HSE06 hybrid DFT predicts that La6Bi3PSe2 (C2/m) has a calculated band gap of 0.00 eV.